## gas-phase dissociative electron attachment e⁻ + Zr(OMe)3(SMe) → Zr(OMe)3⁻ + SMe
ωB97M-V//ωB97X-D3(BJ) results
remark: not checked against measurements
thermodynamic threshold energy at 0 K: 3.37 eV

## F-terminated α-Al2O3(0001) (15.3 F/nm²), reaction AlBr3* → Al vacancy + AlBr3(g) at a top Al atom (originally bonded to 3 O and 3 F), simulation cell with a 1.37 nm² cross-section parallel to the surface
ωB97M-V//r2SCAN+rVV10 results
remark: not checked against measurements
energy change on desorption of the etch product: 1.08 eV

## AlN (No. 186), C_Al at the (11-20) prismatic stacking fault, R = 1/2[1-101], q = +1
r2SCAN results
net atomic charge of C from Bader analysis, site nearest the fault plane: 1.23 e
d_min(C–X) at the site nearest the fault plane, X = any neighboring atom: 1.39 angstrom
Q_Bader(C), far from the fault: 1.00 e
C nearest-neighbour distance far from the fault plane: 1.571 angstrom

## hydroxylated (101) face of α-cristobalite SiO2 with 4.9 OH nm⁻² present as single silanols, band of the Mo-C stretch of C bonded to Mo and O (the lower in wavenumber of 2 such; one mode per cell) at the reacting site after the step Mo(CO)6 → Mo(CO)5* + CO, cell covering 1.6 square nanometres
PBEsol results
remark: such values missed their lab check in r2SCAN+rVV10; the product may have lower forms
harmonic frequency ω: 424 1/cm

## two-atom system of uncharged S and Se in free space, lowest electronic state found, positive when Se carries the partial positive charge
scalar-relativistic r2SCAN results
net electric dipole at a pair distance of 1.8 Å: 0.44 D
net electric dipole at a pair distance of 2 Å: 0.57 D

## the reaction CH3NH* → CH2NH* + H* on Mo(111)
optB88-vdW//rev-vdW-DF2 results
remark: the same calculation in rev-vdW-DF2 missed its lab check
activation barrier relative to the adsorbed reactant: 0.74 eV

## AlSb, point defect O_{Sb}, off-centre O configuration with q = -1, phonon–electron scattering omitted
HSE06 (partly with r2SCAN force constants) + T-matrix and Boltzmann transport results
remark: the same calculation in r2SCAN missed its lab check on dopants that give free carriers; the defect's scattering is probably a little low
defect concentration at which κ_latt(300 K) is 10% below its defect-free value: 1e+18 cm⁻³
defect concentration at which κ_latt(300 K) is 50% below its defect-free value: 1.3e+19 cm⁻³

## bixbyite In2O3 (No. 206), point defect Ga_{i}, in the lowest-lying minimum on its diffusion path
PBEsol results
remark: a rival form or path lies close; not checked against measurements
trace of the relaxation volume tensor for q = +3, E_F at the VBM: 22.6 Å3
trace of the relaxation volume tensor for q = +3, E_F at the CBM: 38.5 Å3

## wurtzite Al0.75Sc0.25N with La on 16.7% of the cation sites, (0001) film at -1% biaxial strain, one quasi-random Al28Sc12La8N48 cell
r2SCAN results
remark: the same calculation in r2SCAN+rVV10 missed its lab check
ion-clamped dielectric constant perpendicular to c: 5.66
ε_∞,∥: 5.77

## cubic BN, point defect Fe_{B}
r2SCAN with HSE06 band edges results
remark: such peaks were too low in GaN; this method missed its lab check on levels
peak photon energy emitted if hole capture by the -1 charge state is radiative: 3.18 eV

## amorphous InGaZnO_x (In/Ga/Zn molar ratio 5/1/3), O atom (bonded to 4 In; 3.95 Å from the defect) at an O vacancy (charge +2; the missing O was bonded to 4 In; nearest metals In at 2.1 Å, In at 2.4 Å, In at 2.5 Å, In at 2.6 Å and Zn at 3.7 Å)
LAK on r2SCAN geometries results
remark: such values missed their lab check; a learned potential made the glass; the sign means little, as η is near 1
¹⁷O quadrupolar coupling constant C_Q: 2.02 MHz

## gaseous GaH2(OH2), name: aquadihydridogallium
ωB97M-V without VV10//ωB97X-D3(BJ) results
remark: not checked against measurements
rotationally averaged electronic polarisability in the static limit: 7.52 Å3

## gaseous CF2ICF2I⁻, doublet, in loosely held pieces, anion of: tetrafluoro-1,2-diiodoethane
ωB97X-D3(BJ) results
per-atom I Hirshfeld charge: -0.44 e
per-atom C Hirshfeld charge: 0.06 e
per-atom F Hirshfeld charge: -0.06 e
Hirshfeld spin population ρ_spin of each I: 0.50
Hirshfeld spin population ρ_spin of each C: 0.00
Hirshfeld spin population ρ_spin of each F: 0.00

## the gas-phase ion-pair formation e⁻ + GeH2(PMe3) → GeH2⁻ + PMe3⁺ + e⁻
B2GP-PLYP-D3(BJ)//ωB97X-D3(BJ) results
remark: not checked against measurements
thermodynamic threshold energy at 0 K: 8.19 eV

## N2H4(ads) → 2 NH2(ads) on Ru(10-15)
harmonic transition-state theory on optB88-vdW//rev-vdW-DF2 results
remark: the same calculation in rev-vdW-DF2 missed its lab check on barriers
log10 k_fwd (s⁻¹) at 200 °C: 11.3
log10 k_fwd (s⁻¹) at 300 °C: 11.7
log10 k_fwd (s⁻¹) at 400 °C: 12.0
log10 of the backward rate constant in site⁻¹ s⁻¹ at 300 °C and unit coverages: -10.9
log10 of the fraction of gas-phase collisions with the surface that lead to reaction at 300 °C: 0.0

## hydroxylated monoclinic HfO2(001) with 7.6 μ-OH per nm², after adsorbing 3.8 HF/nm², simulation cell with a 1.05 nm² cross-section parallel to the surface
r2SCAN+rVV10 results
number of back bonds broken in the simulation cell: 0.0

## gas-phase ion-pair dissociation e⁻ + ReO(OH) → Re(OH)⁺ + O⁻ + e⁻
r2SCAN-D4//ωB97X-D3(BJ) results
remark: not checked against measurements
thermodynamic threshold energy at 0 K: 13.15 eV

## Ge, As_{i} migration, path: the lowest for long-range travel, charge 0
r2SCAN results
remark: a rival form or path lies close; this method missed its lab check
diffusion barrier at -1.5% volume change under isotropic (hydrostatic) strain: 0.087 eV
diffusion barrier at +1.5% volume change under isotropic (hydrostatic) strain: 0.068 eV
minimum hopping barrier among orientations at ε_biaxial = -2% in the (001) plane: 0.067 eV
minimum hopping barrier among orientations at ε_biaxial = +2% in the (001) plane: 0.075 eV
diffusion barrier for the most favourable orientation under uniaxial [110] loading, strain -1%: 0.068 eV
diffusion barrier for the most favourable orientation under uniaxial [110] loading, strain +1%: 0.083 eV

## clean Si0.5Ge0.5(100)-p(2×2) with buckled dimers, Cl atom (bonded to Si of the surface) of reacted MoO2Cl2 (split into ClMoO2 (on Ge and Si) and Cl (on Si)), areal coverage of 0.82 per square nanometer
PBEsol ΔSCF on r2SCAN+rVV10 geometries results
remark: not checked against measurements; one random arrangement of the alloy; other products may be lower
Cl 2p3/2 core-electron binding energy shift (ΔCEBE) relative to Cl bound to Mo in an isolated MoO2Cl2 molecule: -3.04 eV

## self-trapped holes (a peroxide at charge +2) in amorphous In-Ga-Zn oxide (In:Ga:Zn = 1:3:6), on atoms within a few Å of an O site at the top of the valence band, originally bonded to Zn at 1.93 Å, Zn at 2.02 Å, Zn at 2.03 Å, Zn at 2.13 Å
HISS results
remark: a learned potential made the glass; not checked against measurements, and a related check on crystals missed; one site in one model
trap depth E_c − E_t (0/+2): 1.95 eV
trap level E_t − E_v (0/+2): 1.59 eV

## clean In0.5Ga0.5As(110) surface, reaction PH3(g) → PH2* + H* (dissociative adsorption; PH2 goes to the Ga atom and H to the As atom) at two bonded surface atoms (bare Ga and bare As), cell cross-section 1.46 nm² parallel to the surface
RPBE//r2SCAN+rVV10 results
remark: r2SCAN+rVV10 missed its lab check on barriers; one random arrangement of the alloy
activation energy from the adsorbed state: 1.29 eV
energy of the transition state above the separated reactants: 1.14 eV
activation energy of the reverse reaction: 1.06 eV

## surface reaction TiBr4(ads) + SiI3(ads) → TiBr3(ads) + SiBrI3(ads) on Si-terminated C54 TiSi2(111)
RPBE//rev-vdW-DF2 results
remark: this method puts whole depositions too far uphill
energy of reaction with all species adsorbed separately: 0.61 eV

## half-Heusler MgPtSb
r2SCAN results
remark: not checked against measurements
Sb p contribution to the projected density of states at the Fermi level: 53 %

## HfO2:Sr (Pca2₁, 3.12% cation-site substitution, 1.56% of O sites vacant for charge balance), ε = -2% (biaxial), (111) film, Hf31SrO63 SQS supercell, uniform P reversal, oxygen moving across the cation planes via a Pbcm structure
r2SCAN results
remark: the same calculation in r2SCAN+rVV10 missed its lab check; real films switch at far lower fields
forward-switching intrinsic E_c, from the steepest gradient of the energy–polarization path: 18.9 MV/cm
theoretical intrinsic coercivity from the steepest slope of the polarization-reversal path, backward: 21.3 MV/cm

## Cu2O(100) with 5.6×10¹⁴ cm⁻² bridging OH (copper native oxide model), reaction C2H3O2* + H2 → AcOH + H* at a full inhibitor layer of acetic acid (bound by AcOH + OH* → C2H3O2* + H2O; 5.6 per nm²), cell footprint 1.43 nm²
r2SCAN+rVV10 results
remark: the reference surface relaxed to a lower form
d(H–Cu) of the new bond in the product: 1.57 angstrom

## Mg(NH2)⁺ formation from gas-phase MgCl(NH2) (e⁻ + MgCl(NH2) → Mg(NH2)⁺ + Cl + 2e⁻)
ωB97M-V//ωB97X-D3(BJ) results
remark: not checked against measurements
thermodynamic threshold energy at 0 K: 11.92 eV

## NH2/NH-terminated amorphous Si3N4 after structural rearrangement, one impact of a neutral 15 eV Ar atom, incident along the normal, aimed at a point 0.1 Å from the middle of the widest gap between the top atoms, on a line that passes 1.87 Å from H 2.1 Å below the top and 0.54 Å from N 3.1 Å below the top, slab at 0 K, depths below the host's highest atom, negative above it
r2SCAN molecular dynamics results
remark: the total energy wasn't well conserved; one trajectory, not a mean; a learned potential made the glass
slab kinetic energy at 378.2 fs: 2.38 eV

## gaseous HfF4, N2 bath gas at 100 Pa, reactant at 10 Pa
unimolecular rate theory on r2SCAN-D4//PBE0-D3(BJ) results
remark: the same calculation in ωB97M-V missed its lab check on main-group rates; faster routes may be missing
decadic logarithm of the maximum total rate coefficient for single-step unimolecular decomposition in s⁻¹ at 100 °C: -76.1
decadic logarithm of the maximum total rate coefficient for single-step unimolecular decomposition in s⁻¹ at 200 °C: -55.5
decadic logarithm of the maximum total rate coefficient for single-step unimolecular decomposition in s⁻¹ at 300 °C: -42.9
decadic logarithm of the maximum total rate coefficient for single-step unimolecular decomposition in s⁻¹ at 400 °C: -34.1

## Ge–Si oxidation by H2O2(aq) in SiGe modeled as the Ge(SiH3)(OH)2-SiH3 cluster, 2 additional explicit water molecules, 1 M etchant, stepwise oxidation
PBE0-D3(BJ)/SMD//B3LYP-D4 results
remark: this method missed its lab check; in ωB97M-V/SMD it lies below a neighboring minimum, so is no barrier from that side
first transition-state Gibbs energy referenced to infinitely separated reactants (silicon–oxygen bond formation and 2 hydrogen transfers, 25 °C): 71.9 kJ mol⁻¹
Gibbs free energy of the second transition state (H transfer) relative to the separated reactants at 25 °C: 72.6 kJ mol⁻¹

## Li5Ni3N3 (No. 189), (11-20) single crystal, transport along [0001], fully diffuse surface scattering (p = 0)
r2SCAN + a Boltzmann size-effect model results
remark: not checked against measurements; its bulk resistivity comes from a calculation that missed its lab check
square-wire resistivity at 295 K and 5 nm linewidth: 2.21 uOhm cm
square-wire resistivity at 295 K and 10 nm linewidth: 1.61 uOhm cm
square-wire resistivity at 295 K and 20 nm linewidth: 1.28 uOhm cm

## amorphous InGaZnO4 of low density (5.24 g/cm³), O atom (bonded to 3 In; 3.07 Å from the defect) at an O vacancy holding two H (charge 0; as two H on metals; the missing O was bonded to 2 Ga and 1 Zn; nearest metals Ga at 1.7 Å, Ga at 1.9 Å, Zn at 3.4 Å, In at 3.9 Å and Ga at 4.1 Å)
r2SCAN results
remark: such values missed their lab check; a learned potential made the glass
¹⁷O quadrupolar coupling constant C_Q: 4.35 MHz
asymmetry parameter of the nuclear quadrupole interaction: 0.25

## pristine iridium (111) substrate, surface Ir atom (bonded to H and 9 Ir, and to C of the adsorbate; level with the adsorbate-free surface's top heavy atom) beside intact adsorbed RuCp2, areal coverage of 0.98 per square nanometer
r2SCAN+rVV10 results
remark: partly dissociated, with a bond stretched by over 18%; at best metastable, as a reacted form is lower
d(Ir–H): 1.94 angstrom
lower end of the Ir–Ir bond-length range: 2.63 angstrom
maximum bond distance r_max(Ir–Ir): 2.81 angstrom
d(Ir–C_ads): 2.38 angstrom